Computed values

gaseous FeF2(CO)4⁺, sextet, cation of: tetracarbonyldifluoroiron
functional: ωB97X-D3(BJ)
remark: a ground state's spin is unsure
Fe-F distance (center to ligand): 1.756 Å
shortest Fe-C distance (center to ligand): 2.329 Å
longest Fe-C distance (center to ligand): 2.440 Å
smallest C-Fe-C angle: 82 degrees
largest C-Fe-C angle: 174 degrees
smallest C-Fe-F angle: 82 degrees

gaseous FeF(CO)2⁺, quintet, cation of: dicarbonylfluoroiron
functional: ωB97X-D3(BJ)
Fe-F distance: 1.726 Å
Fe-C distance (center to ligand): 2.142 Å
C-Fe-C angle: 129 degrees
smallest C-Fe-F angle: 115 degrees
largest C-Fe-F angle: 116 degrees

gaseous FeF(CO)3⁺, quintet, cation of: tricarbonylfluoroiron
functional: ωB97X-D3(BJ)
Fe-F distance: 1.743 Å
shortest Fe-C distance (center to ligand): 2.170 Å
longest Fe-C distance (center to ligand): 2.184 Å
smallest C-Fe-C angle: 100 degrees
largest C-Fe-C angle: 125 degrees
smallest C-Fe-F angle: 101 degrees

gaseous FeF2, name: iron difluoride
functional: ωB97X-D3(BJ)
Fe-F distance (center to ligand): 1.761 Å
F-Fe-F angle: 180 degrees

gaseous FeF2⁺, sextet, cation of: iron difluoride
functional: ωB97X-D3(BJ)
Fe-F distance (center to ligand): 1.690 Å
F-Fe-F angle: 144 degrees

gaseous FeF2(CO)⁺, sextet, cation of: carbonyldifluoroiron
functional: ωB97X-D3(BJ)
Fe-F distance (center to ligand): 1.707 Å
Fe-C distance: 2.223 Å
smallest C-Fe-F angle: 113 degrees
largest C-Fe-F angle: 114 degrees
F-Fe-F angle: 133 degrees